DFT results

transition-state theory on HSE06-D3(BJ)//r²SCAN+rVV10 predicts that (1,3-cyclohexadiene)(p-cymene)ruthenium adsorbed on a full inhibitor layer of (dimethylamino)trimethylsilane (bound by SiMe3(NMe2) + H* → SiC3H9* + C2H7N; 2.8 per nm²) on amorphous SiO2 film surface with an areal OH density of 4.1/nm² (in-plane cell area 1.45 nm²) (remark: not checked against measurements; one patch of a glass that a learned potential made; the slab has a lower form; with estimated vibrations) has a log10 of the rate constant of molecular desorption in s⁻¹ (150 °C) of 11.6 and a log10 of the rate constant of molecular desorption in s⁻¹ (250 °C) of 13.0.

transition-state theory on optB88-vdW//r²SCAN+rVV10 gives HfCl4 adsorbed on a full inhibitor layer of butylphosphonic acid (bound by BuPO3H2 + OH* → PC4H10O3* + H2O; 5.4 per nm²) on amorphous Al2O3 film surface with an areal OH density of 7.2/nm² (in-plane cell area 1.11 nm²) (remark: not checked against measurements; one patch of a glass that a learned potential made; the reference layer relaxed to a lower form; the slab has a lower form; with estimated vibrations) a log10 of the rate constant of molecular desorption in s⁻¹ (150 °C) of 11.2, a log10 of the rate constant of molecular desorption in s⁻¹ (250 °C) of 12.2 and a log10 of the rate constant of molecular desorption in s⁻¹ (350 °C) of 12.9.

transition-state theory on optB88-vdW//r²SCAN+rVV10 gives tetrakis(dimethylamido)zirconium adsorbed on a full inhibitor layer of bis(dimethylamino)dimethylsilane (bound by SiMe2(NMe2)2 + H* → SiC4H12N* + C2H7N; 2.3 per nm²) on hydroxylated m-ZrO2(-111) with 4.5 bridging OH/nm² (in-plane cell area 1.33 nm²) (remark: not checked against measurements; the reference layer relaxed to a lower form; with estimated vibrations) a log10 of the rate constant of molecular desorption in s⁻¹ (150 °C) of 10.6 and a log10 of the rate constant of molecular desorption in s⁻¹ (250 °C) of 12.2.

transition-state theory on rev-vdW-DF2//r²SCAN+rVV10 gives H2 adsorbed on a full inhibitor layer of ethanethiol (bound by EtSH → C2H5S* + ½ H2; 6.3 per nm²) on bare Ru(0001) (1.57 nm² cell) (remark: r2SCAN+rVV10 missed its lab check on layers' densities and losses) a log10 of the rate constant of molecular desorption in s⁻¹ (150 °C) of 11.8, a log10 of the rate constant of molecular desorption in s⁻¹ (250 °C) of 11.7, a log10 of the rate constant of molecular desorption in s⁻¹ (350 °C) of 11.6 and a log10 of the rate constant of molecular desorption in s⁻¹ (450 °C) of 11.6.

transition-state theory on HSE06-D3(BJ)//r²SCAN+rVV10 gives (cyclopentadienyl)tris(dimethylamido)hafnium adsorbed on a full inhibitor layer of pivalic acid (bound by tBuCOOH + OH* → C5H9O2* + H2O; 3.3 per nm²) on amorphous HfO2 film surface with an areal OH density of 6.7/nm² (in-plane cell area 1.19 nm²) (remark: not checked against measurements; one patch of a glass that a learned potential made; with estimated vibrations) a log10 of the rate constant of molecular desorption in s⁻¹ (150 °C) of 12.2.

transition-state theory on rev-vdW-DF2//r²SCAN+rVV10 predicts that tetrakis(dimethylamido)hafnium adsorbed on a full inhibitor layer of trichloro(propyl)silane (bound by Si(nPr)Cl3 → SiC3H7Cl2* + Cl*; 2.0 per nm²) on bare Cu(111) (1.48 nm² cell) (remark: not checked against measurements; with estimated vibrations) has a log10 of the rate constant of molecular desorption in s⁻¹ (150 °C) of 12.8.

transition-state theory on rev-vdW-DF2//r²SCAN+rVV10 gives tricarbonyl(trimethylenemethane)ruthenium adsorbed on a full inhibitor layer of pyridine (bound by pyridine → C5H4N* + H*; 3.8 per nm²), less one molecule per cell, on bare C54-TiSi2(001) (1.57 nm² cell) (remark: not checked against measurements; the slab has a lower form; with estimated vibrations) a log10 of the rate constant of molecular desorption in s⁻¹ (150 °C) of 12.1.

transition-state theory on optB88-vdW//r²SCAN+rVV10 predicts that H2 adsorbed on a full inhibitor layer of trichloro(propyl)silane (bound by Si(nPr)Cl3 + H* → SiC3H7Cl2* + HCl; 2.6 per nm²) on a-Si3N4 with 4.3 NH2/nm² and 4.3 NH/nm² (in-plane cell area 1.16 nm²) (remark: r2SCAN+rVV10 missed its lab check on layers' densities and losses; one patch of a glass that a learned potential made; the slab has a lower form) has a log10 of the rate constant of molecular desorption in s⁻¹ (150 °C) of 12.8, a log10 of the rate constant of molecular desorption in s⁻¹ (250 °C) of 12.8, a log10 of the rate constant of molecular desorption in s⁻¹ (350 °C) of 12.7 and a log10 of the rate constant of molecular desorption in s⁻¹ (450 °C) of 12.7.

transition-state theory on r²SCAN+rVV10 gives tricarbonyl(1,3-cyclohexadiene)ruthenium adsorbed on a full inhibitor layer of butylphosphonic acid (bound by BuPO3H2 → PC4H10O3* + ½ H2; 5.6 per nm²), less one molecule per cell, on bare TiN(100) (1.78 nm² cell) (remark: not checked against measurements; with estimated vibrations) a log10 of the rate constant of molecular desorption in s⁻¹ (150 °C) of 12.4.

transition-state theory on r²SCAN+rVV10 predicts that tricarbonyl(trimethylenemethane)ruthenium adsorbed on a full inhibitor layer of butylphosphonic acid (bound by BuPO3H2 + H* → PC4H10O3* + H2; 5.1 per nm²) on Si(100)-(2×1), with one H on each dimer atom (1.18 nm² cell) (remark: not checked against measurements; with estimated vibrations) has a log10 of the rate constant of molecular desorption in s⁻¹ (150 °C) of 12.2.

transition-state theory on optB88-vdW//r²SCAN+rVV10 gives tetrakis(dimethylamido)hafnium adsorbed on a full inhibitor layer of 1-hexyne (bound by BuCCH → C6H9* + ½ H2; 5.4 per nm²), less one molecule per cell, on bare W(110) (1.48 nm² cell) (remark: not checked against measurements; with estimated vibrations) a log10 of the rate constant of molecular desorption in s⁻¹ (150 °C) of 11.4 and a log10 of the rate constant of molecular desorption in s⁻¹ (250 °C) of 12.9.

transition-state theory on rev-vdW-DF2//r²SCAN+rVV10 gives tetrakis(dimethylamido)hafnium adsorbed on a full inhibitor layer of 3-hexyne (bound by hexyne → C6H9* + ½ H2; 3.3 per nm²), less one molecule per cell, on clean Mo(110) (in-plane cell area 1.54 nm²) (remark: not checked against measurements; with estimated vibrations) a log10 of the rate constant of molecular desorption in s⁻¹ (150 °C) of 11.9.

transition-state theory on r²SCAN+rVV10 predicts that tricarbonyl(trimethylenemethane)ruthenium adsorbed on a full inhibitor layer of acetic acid (bound by AcOH → C2H3O2* + ½ H2; 6.8 per nm²), less one molecule per cell, on clean Co(0001) (in-plane cell area 1.47 nm²) (remark: not checked against measurements; with estimated vibrations) has a log10 of the rate constant of molecular desorption in s⁻¹ (150 °C) of 12.9.